Simulation summary

transition-state theory on rev-vdW-DF2//r2SCAN+rVV10 gives the reaction [C2H3O2]* + HfCp(NMe2)3 → NMe2* + [C2H3O2]Hf(C5H5)(NMe2)2* (HfCp(NMe2)3 = (cyclopentadienyl)tris(dimethylamido)hafnium) at a full inhibitor layer of acetic acid (bound by AcOH → C2H3O2* + ½ H2; 7.6 per nm²) on bare Ru(0001) surface (A = 1.57 nm², P = 10 Pa) (remark: not checked against measurements; from a constrained structure, not a true saddle; the final products' energy is unknown; with estimated vibrations) a base-10 logarithm of the per-site net rate in s⁻¹ at 150 °C, assuming no competing reactions of -70.9, a base-10 logarithm of the per-site net rate in s⁻¹ at 250 °C, assuming no competing reactions of -58.7 and a base-10 logarithm of the per-site net rate in s⁻¹ at 350 °C, assuming no competing reactions of -50.3.
r2SCAN+rVV10//rev-vdW-DF2 gives cyclo[CH(CH2CH3)CH2CH2CH2CH2CH2] adsorbed on Mo(111) (remark: the same calculation in rev-vdW-DF2 missed its lab check) an adsorption energy E_ads (negative = bound) of -0.94 eV and an E_f (vs. CH₄(g), H₂(g)) of 4.76 eV.
rev-vdW-DF2 gives CH₃CH/MoSi₂(110) (tetragonal phase, Mo/Si-terminated) an adsorbate net charge from Bader charge analysis of -1.32 e, a ΔWF on adsorption, 1.25 nm² per adsorbate of -0.23 eV and an ω_max of the adsorbate (harmonic) of 2977 1/cm.
ωB97X-D3(BJ) predicts that the gas-phase reaction HfI4 + Si(NH2)4 → Hf(NHSi(NH2)3)I3 + HI (second reactant: a molecular model of an amino group; surface modeled: silicon nitride) (remark: the pair has a much lower bound form, so the molecule may stay on the site instead; the new group bends back onto the metal, which a surface may not allow) has an entropy of reaction at 298 K and 1 bar of -9.1 J/(mol K) and a ZPE contribution to the enthalpy of reaction of -10.2 kJ/mol.
TASK on r2SCAN geometries predicts that the β polymorph of Ga₂O₃ (C2/m) with 9.5×10²⁰ titanium atoms per cm³ in place of 2.5% of its gallium atoms (periodic supercell, dopant charge state q = 0, site next to 6 O, undoped r2SCAN cell parameters, SOC not included) (remark: not checked against measurements) has an EV(doped) − EV(undoped) with the host cores aligned of -0.009 eV, a remaining spectral weight at the top of the valence band of 99 %, a Ti contribution to the valence band maximum of 0.1 %, an Ev(minority spin) − Ev(majority spin) of -0.004 eV, an EC(doped) − EC(undoped) with the host cores aligned of 0.080 eV and a spectral weight retained by the conduction band edge of 95 %.
HSE06-D3(BJ)//r2SCAN+rVV10 gives the reaction O-H* + Si(nPr)Cl3 → O-Si(nPr)Cl2* + HCl (first ligand exchange) on amorphous SiO₂ with 4.1 OH/nm² (cell cross-section 1.45 nm² parallel to the surface) (remark: r2SCAN+rVV10 missed its lab check on barriers; a higher saddle may lie on the way; one patch of a glass that a learned potential made) an Ea from the adsorbed state of 1.42 eV, an energy of the transition state above the separated reactants of 0.47 eV, a ΔE‡_rev (adsorbed products) of 1.22 eV and an energetic span δE, max(Ej − Ei) with state j after state i, desorption included of 1.42 eV.
DFT (r2SCAN) gives an O atom (neighbours Ga at 1.87 Å (which has 4 O), Zn at 2.00 Å (4 O), Zn at 2.06 Å (3 O), Zn at 2.08 Å (4 O)) in amorphous Ga-Zn oxide (Ga:Zn = 1:5) (defect-free, quenched sample 1) (remark: not checked against measurements; a learned potential made the glass) an initial-state O 1s binding energy relative to the average for oxygen in the defect-free film of 0.35 eV.
ωB97M-V/SMD//B3LYP-D4 with no outer waters gives aqueous [Ni(NH3)6]²⁺ (octahedral, triplet) a Ni–N(ammine) Wiberg bond order of 0.19.